Calculated properties

| Crystal | Symmetry | Case | Theory | Remark | Result |
|---|---|---|---|---|---|
| Hf₀.₅Zr₀.₅O₂ in the monoclinic P21/c phase | - | lattice-matched to the polar phase's (001) plane under +2% biaxial strain, own minimum-energy orientation, cation disorder from a single Hf₁₆Zr₁₆O₆₄ SQS | r2SCAN+rVV10 | not checked against measurements | smallest pseudocubic lattice constant 5.135 Å; intermediate pseudocubic lattice parameter 5.141 Å; largest pseudocubic lattice parameter 5.355 Å |
| cubic Ta | Im3̄m | substrate-free layer, 3.04 nm thick, parallel to the (110) plane, 13 atomic layers thick, [11̄1̄] transport at 300 K, states projected onto atom-centered spheres | DFT-r2SCAN | a lower magnetic state may have been missed | G_layer/G_total (ballistic, layer 7 from the top) 8.1 % |
| amorphous In-Zn mixed oxide with a molar In-to-Zn ratio of 1:1 | - | O vacancy (charge +2) | DFT-r2SCAN | not checked against measurements; a learned potential made the glass; without the cell's charged background, about 0.2 eV higher per unit of positive charge; with the core hole its sign may differ; some sites aren't minima in HSE06; some sites include a lasting rearrangement of the glass | initial-state O 1s binding energy shift (averaged over O atoms within 4 Å of the defect, relative to the same atoms in the defect-free structure, mean of 16 sites) 0.10 eV; ΔBE(O 1s) (initial state, with defect minus without for the same atoms, mean over O at r ≤ 4 Å from the defect, min over 16 sites) -0.25 eV; ΔBE(O 1s) (initial state, with defect minus without for the same atoms, mean over O at r ≤ 4 Å from the defect, max over 16 sites) 0.42 eV |
| α-cristobalite SiO2(101) with 4.9 single silanols per nm² | - | surface O atom (bonded to H and Si, and to Zr of the adsorbate; 0.2 Å above the adsorbate-free surface's top heavy atom) beside intact adsorbed ZrBr4, coverage 0.61 per nm² | r2SCAN on r2SCAN+rVV10 geometries | - | ground-state Bader charge of O -1.47 e; Bader atomic charge q(O) in the core-hole final state, hole charge counted -0.88 e |
| 4H-SiC | P63mc | Ni on Si's site, 4H polytype, charge +1, spin 1/2, on the hexagonal site of Si, about Cs symmetry, nucleus: Si with 4 C at 1.87 to 1.90 Å, 3.13 Å from the atom with the most spin | r2SCAN on HSE06 geometries | the isotropic part lacks core polarization | ²⁹Si isotropic hyperfine coupling constant -14.8 MHz; ²⁹Si anisotropic HFCC A_aniso (A∥ = A_iso + 2A_aniso) -1.97 MHz |
| a-In–Ga–Zn–O with cation ratio In:Ga:Zn = 3:1:2 | - | O atom (bonded to 3 In; 3.73 Å from the defect) at an O vacancy holding one H (charge +1; as H on metal; the missing O was bonded to 3 In; nearest metals In at 2.0 Å, In at 2.0 Å, In at 2.2 Å, Ga at 3.5 Å and Zn at 3.7 Å) | LAK on r2SCAN geometries | such values missed their lab check; a learned potential made the glass | NQCC C_Q for ¹⁷O 3.49 MHz |
| hydroxylated monoclinic ZrO₂(1̄11) with 4.5 bridging OH nm⁻² | - | reaction C6H11O* + H* → C6H12O at a full inhibitor layer of 3-hexyne (bound by hexyne + H* → C6H11*; 3.0 per nm²), lateral cell area: 1.33 nm² | optB88-vdW//r2SCAN+rVV10 | r2SCAN+rVV10 missed its lab check on layers' densities and losses | activation energy (E_act) 1.13 eV; ΔE_rxn to the adsorbed products 0.96 eV; reaction energy including product desorption 2.31 eV; gaseous product desorption energy 1.36 eV |
| coincidence interface of Mo(110) with TiN(001) | - | near-coincidence 12:10 cell, rotated through 26.2°, TiN layer under -1.9% and -4.1% in-plane strain | DFT-r2SCAN | not checked against measurements; an idealized interface; the partner is strained, as a thick film wouldn't be | cleavage energy within the Mo, with the interfacial Mo layer remaining attached 5.00 J m-2 |
| gaseous OsO | - | name: osmium monoxide | binary-encounter-Bethe (BEB) theory on Hartree-Fock orbitals with an ωB97M-V threshold | not checked against measurements; its ionization threshold is unsure; Hartree-Fock's electronic state may differ from DFT's; a ground state's spin is unsure; spin-contaminated; lacks the spin-orbit correction | total electron impact ionisation cross-section at 10 eV 0.171 Å²; total electron impact ionisation cross-section at 12 eV 0.640 Å²; total electron impact ionisation cross-section at 15 eV 1.53 Å²; total electron impact ionisation cross-section at 20 eV 3.06 Å²; total electron impact ionisation cross-section at 30 eV 5.05 Å²; total electron impact ionisation cross-section at 50 eV 6.57 Å² |
| GaN(0001) with a full mixed monolayer on the first-layer Ga atoms (75% NH₂, 25% NH₃) | - | band of the antisymmetric N-H stretch of weakly hydrogen-bonded NH2 bonded to Ga (the higher in wavenumber of 2 such; 3 modes per cell), lateral cell size 1.0 nm² | r2SCAN+rVV10 | the slab has an unscreened polarization field | average length of the bonds undergoing the stretching vibration 1.014 Å; longitudinal interatomic force constant (Cartesian IFC) of the bond 40.8 eV/Å²; H···N hydrogen bond distance 2.45 Å |
| gas-phase reaction Ti(iBu)4 → Ti(iBu)3 + iBu | - | - | a collision-limit estimate on ωB97M(2)//PBE0-D3(BJ) | not checked against measurements | upper bound on log10(k∞/s⁻¹) at 200 °C -7.4; upper bound on log10(k∞/s⁻¹) at 300 °C -2.4; upper bound on log10(k∞/s⁻¹) at 400 °C 1.1 |
| Mo(C₆H₆)(CO)₂* dissociation into Mo(C₆H₆)(CO)* and CO* on Mo(110) | - | - | harmonic transition-state theory on r2SCAN+rVV10//rev-vdW-DF2 | the same calculation in rev-vdW-DF2 missed its lab check on barriers; close to its periodic image, so may depend on the cell's size; the saddle has no imaginary mode on a rigid slab; the barrier may be too low, as DFT didn't follow the whole path | log10 of the backward rate constant in site⁻¹ s⁻¹ at 300 °C and unit coverages 5.0 |